Computed values

When a Pb-for-Al substitution in sapphire (alumina) (net spin 0 μB at charge +1 and 1 μB at charge 0) is calculated with HISS (remark: such barriers missed their lab check, and real ones can be far lower), the classical capture barrier from the configuration-coordinate curves (electron capture at charge +1) is 1.13 eV, the Marcus capture barrier (electron capture at charge +1) is 1.25 eV, the classical capture barrier from the configuration-coordinate curves (hole capture at charge 0) is 2.19 eV and the Marcus capture barrier (hole capture at charge 0) is 1.54 eV.
We ran HSE06 hybrid DFT on H_i at the Si3N4/GaN interface for both polarities of GaN (1.0 Å into the amorphous Si3N4 from interface 1, the Ga face, (0001), of GaN against Si3N4, bonded to 1 N at charge +1, bonded to 1 Si at charge -1) (remark: one site in one model; the defect moves or rebonds away from this site; this method missed its lab check) and found that its transition level above valence band of GaN (+1/-1) is 2.90 eV, its transition level below conduction band of GaN (+1/-1) is 0.31 eV, its transition level above valence band of amorphous Si3N4 (+1/-1) is 2.40 eV and its transition level below conduction band of amorphous Si3N4 (+1/-1) is 2.05 eV.
When the reaction N-H* + BMe3 → N-BMe2* + CH4 (first ligand exchange) on β-Si3N4(0001) with 6.0 NH2 and 6.0 NH per nm² (1.50 nm² cell) is calculated with transition-state theory on HSE06-D3(BJ)//r2SCAN+rVV10 with a ωB97M-V cluster correction (remark: r2SCAN+rVV10 missed its lab check on barriers), the log10 of the rate constant of crossing the barrier in s⁻¹ (from the adsorbed state, 300 °C) is -0.4 and the log10 of the rate constant of crossing the barrier in s⁻¹ (from the adsorbed state, 400 °C) is 1.7.
We ran DD-PBE0 on HSE06 geometries on a pair made of a P-for-N substitution and the N self-interstitial in wurtzite gallium nitride (P63mc, #186) (charge 0, spin 1/2, about Cs symmetry, nucleus: P with 1 N at 1.61 Å and 4 Ga at 2.17 to 2.67 Å, part of the defect and with the most spin) and found that its net spin on the atom (in its Voronoi cell) is 0.586 electrons.